tetragonal Ga2LiSc2 [P4/mbm, #127] / HSE06 / bulk modulus 65 GPa
IrCu4Ag [P3m1], +2% uniaxial strain along [11-20] / LDA / volume 13 Å³ per atom
monoclinic Mo6C5 [C2/m, #12] / HSE06 / theoretical band gap 0.0 eV
tetragonal GaNiPtIr [P4/nmm, #129] / HSE06 (remark: doubtful: the result may have an error that comes from the set-up or the analysis) / lowest optical phonon at the zone centre (negative if imaginary) -296.9 cm⁻¹